K2ReO3 in P63/mcm by r²SCAN → energy offset between the first and second valence bands 0.00 eV